Calculations on I atom elimination from MnI2 upon gas-phase electron capture to leave the MnI⁻ anion with B2GP-PLYP-D3(BJ)//ωB97X-D3(BJ) (remark: not checked against measurements) yield a thermochemical onset at 0 K of 1.70 eV. Calculations on the reaction AlMe3 → AlMe2* + Me* (dissociative adsorption) on adsorbate-free Mo(110) (1.12 nm² supercell) with r²SCAN+rVV10 (remark: not checked against measurements) yield a precursor-state adsorption energy before reaction (negative = bound) of -2.16 eV and an energy change on going from the separated reactants to the product of -2.70 eV. With transition-state theory on ωB97M-V//r²SCAN+rVV10, we obtain for the reaction Mo(PhEt)(PhEt·H)* + H2 → MoH(PhEt)(PhEt·H)* + H* (with that H on an atom that held the fragment) on amorphous SiO2 with 4.1 OH per nm², carrying the product of O-H* + Mo(PhEt)2 → O-Mo(PhEt)(PhEt·H)* (1.45 nm² cell, gas at 10 Pa) (remark: not checked against measurements; a lower path may exist; a product has no bond to the surface, and might desorb; a structure isn't fully relaxed; one patch of a glass that a learned potential made; other bonds change too; the precursor's own reaction is doubtful; the saddle covers only part of the step; the slab has a lower form) a log10(k_−1/s⁻¹) for the reverse step at 250 °C of 3.7. With LAK on r²SCAN geometries, we obtain for an H atom (neighbours Ga at 1.63 Å (which has 3 O), Zn at 2.02 Å (4 O), In at 2.19 Å (5 O); nearest O at 2.54 and 2.63 Å) at an O vacancy holding one H (charge 0; as H on metal; the missing O was bonded to 2 In, 1 Ga and 1 Zn; nearest metals Ga at 1.8 Å, Zn at 1.8 Å, In at 2.3 Å, In at 3.5 Å and In at 3.6 Å) in amorphous InGaZnO4 generated with a cooling rate of 270 K/ps (remark: a learned potential made the glass; this form is never the stable one in HSE06) a s-projected atomic spin population (PAW sphere) of 0.002 electrons.